Computed values

Ge2NbNi (P4/nmm) was studied in r2SCAN + spin-orbit coupling, where its MAE per unit volume equals 0.22 MJ/m³ and its magnetocrystalline anisotropy energy equals 0.083 meV per magnetic atom. A Nb_Si center in BaO8P2Si (C2/m) was studied in r2SCAN with HSE06 band edges, where its transition level ε(0/+) measured from the VBM equals 3.66 eV, its transition level ε(0/+) measured down from the CBM equals 3.74 eV, its transition level ε(−/0) measured from the VBM equals 5.38 eV, its transition level ε(−/0) measured down from the CBM equals 2.02 eV, its transition level ε(2−/−) measured from the VBM equals 6.20 eV and its transition level ε(2−/−) measured down from the CBM equals 1.19 eV. BCl2KO3Zn2 (R32) (at a temperature of 300 K) was studied in r2SCAN, where its κ_lat equals 1.5 W/m·K, its kL (no isotope scattering) equals 1.5 W/m·K, its lattice thermal conductivity including grain-boundary scattering (100 nm grains) equals 1.3 W/m·K, its phonon thermal diffusivity equals 0.95 mm²/s and its heat-capacity-weighted anharmonic phonon linewidth as a percentage of frequency equals 3.9. The 197Au Mössbauer spectrum of LiYb4AuO8 (Cmmm) was studied in r2SCAN, where its Au Mössbauer ΔEQ equals 3.18 mm/s, its principal component of the electric field gradient at the gold site equals 30.0 ×10²¹ V/m² and its (Vxx − Vyy)/Vzz at the Au site equals 0.00. FeNbRh2 (P4/mmm) was studied in r2SCAN + spin-orbit coupling, where its orbital moment of Rh for c-axis magnetisation equals 0.010 Bohr magnetons, its mL(Fe) with spins along the a direction equals 0.053 Bohr magnetons and its mL(Rh) with spins along the a direction equals 0.013 Bohr magnetons. H5MnRb2 (P4/mmm) (at a temperature of 300 K) was studied in r2SCAN, where its a-axis lattice thermal conductivity equals 2.3 W/m·K, its lattice thermal conductivity κl in the b direction equals 2.3 W/m·K and its κ_lat (c axis) equals 2.9 W/m·K. Within r2SCAN, Ir-193 Mossbauer data on CaGe2IrY (C2/m) is found to have an Ir Mössbauer ΔEQ of 3.32 mm/s, a principal component of the electric field gradient at the iridium site of 20.7 ×10²¹ V/m² and a (Vxx − Vyy)/Vzz at the Ir site of 0.49. Within r2SCAN with HSE06 band edges, a H_i center in K2Zn(H2P2O7)2·2H2O (P-1) is found to have a transition level ε(−/+) measured from the VBM of 4.07 eV and a transition level ε(−/+) measured down from the CBM of 3.07 eV. Within r2SCAN, the 197Au Mössbauer spectrum of CaPdAuSi2 (I-4m2) is found to have an Au Mössbauer ΔEQ of 0.17 mm/s, a principal component of the electric field gradient at the gold site of 1.64 ×10²¹ V/m² and a (Vxx − Vyy)/Vzz at the Au site of 0.00. IIrLa (P-3m1) was studied in r2SCAN+rVV10, where its magnitude of the Ir quadrupole coupling constant equals 299 MHz and its max. NQR freq. (Ir) equals 150 MHz. A Sn_Mg center in MgO3Sn2 (Pnma) (in the growth limit that most favours this defect) was studied in r2SCAN with HSE06 band edges, where its formation energy in the +2 charge state with the Fermi level at the valence band maximum equals 0.07 eV. Within r2SCAN, gadolinium tungstate (Gd2W3O12) (Pbcn) is found to have a root-mean-square displacement of gadolinium atoms along a at 298 K of 0.114 Å, an rms displacement of Gd along the b axis at 298 K of 0.106 Å, a root mean square atomic displacement (Gd, ∥ c, 298 K) of 0.107 Å, a root-mean-square displacement of tungsten atoms along a at 298 K of 0.122 Å, an rms displacement of W along the b axis at 298 K of 0.121 Å and a root mean square atomic displacement (W, ∥ c, 298 K) of 0.118 Å. A Fe_Nb center in CuNb3O8 (P2_1/c) (4e site at (0.25, 0.75, 0.42), most favorable growth conditions for the defect) was studied in r2SCAN with HSE06 band edges (remark: further charges may be stable), where its formation energy in the -2 charge state with the Fermi level at the valence band maximum equals 1.09 eV and its formation energy in the -3 charge state with the Fermi level at the valence band maximum equals 2.40 eV. Y3MnIn3Ge2 (P-62m) was studied in r2SCAN + spin-orbit coupling, where its orbital moment of Y for c-axis magnetisation equals -0.003 Bohr magnetons, its orbital moment of Mn for c-axis magnetisation equals 0.004 Bohr magnetons, its mL(Y) with spins along the a direction equals 0.001 Bohr magnetons and its mL(Mn) with spins along the a direction equals 0.014 Bohr magnetons. BaAg2Hg2O4 (P4/nbm) was studied in GW (G0W0 from r2SCAN), where its computed electronic band gap equals 2.5 eV. Within r2SCAN+rVV10, Au2F8Ru (P-1) is found to have a principal component of the electric field gradient at the gold site of -10.4 ×10²¹ V/m², a (Vxx − Vyy)/Vzz at the Au site of 0.54, a magnitude of the Au quadrupole coupling constant of 137 MHz and a max. NQR freq. (Au) of 72.0 MHz. In experiments on MgTi2O5 (Cmcm), the band gap is 3.4 eV (pseudobrookite). karrooite (MgTi2O5) (Cmcm) (on the r2SCAN structure) was studied in G0W0 from HSE06, where its computed electronic band gap equals 5.2 eV. a Co2Si/CdZnTe2(110) Schottky contact was studied in r2SCAN, where its interfacial energy equals 1.63 J/m2. VMnAlC (P-3m1) was studied in r2SCAN, where its elastic modulus c12 equals 62.9 GPa. Within r2SCAN, Ag2Au4Sr3 (C2/m) is found to have an elastic modulus c55 of 24.3 GPa, an elastic modulus c15 of -9.0 GPa and an elastic modulus c35 of -11.6 GPa. Within r2SCAN + spin-orbit coupling, FePd2Pt (P4/mmm) is found to have a MAE per unit volume of 0.047 MJ/m³ and a magnetocrystalline anisotropy energy of 0.017 meV per magnetic atom. In0.25Al0.6875Ga0.0625N/Al0.125Ga0.875N on GaN(0001) was studied in HSE06 + spin-orbit coupling (remark: this method failed a lab check: barrier for holes), where its valence band offset (In0.25Al0.6875Ga0.0625N relative to Al0.125Ga0.875N) equals -0.180 eV. VCrRuSi (F-43m) was studied in r2SCAN, where its magnon stiffness constant D equals 1670 meV Å² and its micromagnetic exchange constant equals 13 pJ/m. Ga3MnNi4 (R-3m) was studied in r2SCAN + spin-orbit coupling, where its MAE per unit volume equals -0.12 MJ/m³ and its magnetocrystalline anisotropy energy equals -0.070 meV per magnetic atom. Within r2SCAN+rVV10 with HSE06 band edges, R-3m NaErS2(0001) on Fm-3m PbSe(111) (remark: 4f levels left out; this method missed its lab check) is found to have a conduction band offset (NaErS2 relative to PbSe) of 1.74 eV. Within r2SCAN with HSE06 band edges, a W_Sb center in lanthanum orthoantimonate (LaSbO4) (P2_1/c) (in the growth limit that most favours this defect) (remark: further charges may be stable) is found to have an E_form (EF at midgap) of -0.29 eV. Within r2SCAN, Rb3AuH6 (I4/mmm) is found to have a principal component of the electric field gradient at the gold site of 82.2 ×10²¹ V/m², a (Vxx − Vyy)/Vzz at the Au site of 0.00, a magnitude of the Au quadrupole coupling constant of 1087 MHz and a max. NQR freq. (Au) of 543 MHz. Within r2SCAN, Ir2MnW (I4/mmm) is found to have a magnitude of the Ir quadrupole coupling constant of 54.0 MHz and a max. NQR freq. (Ir) of 27.0 MHz. Ir-193 Mossbauer data on CoIr2Sc4Zn (R-3m) was studied in r2SCAN, where its Ir Mössbauer ΔEQ equals -0.26 mm/s, its principal component of the electric field gradient at the iridium site equals -1.68 ×10²¹ V/m² and its (Vxx − Vyy)/Vzz at the Ir site equals 0.00. Within r2SCAN, Au2RhSc8 (C2/m) is found to have a principal component of the electric field gradient at the gold site of -18.7 ×10²¹ V/m², a (Vxx − Vyy)/Vzz at the Au site of 0.52, a magnitude of the Au quadrupole coupling constant of 247 MHz and a max. NQR freq. (Au) of 129 MHz. Within r2SCAN+rVV10 shifted to the HSE06 gap, AcCs4O4 (C2/m) is found to have an index of refraction at 589 nm of 1.39. A V_Se center in Ag2CdSSe3Sn (Cm) (on the 2a site, fractional coordinates 0.63, 0, 0.23) was studied in DD-RSH-CAM (remark: further charges may be stable), where its transition level ε(0/2+) measured from the VBM equals 0.33 eV and its transition level ε(0/2+) measured down from the CBM equals 0.78 eV.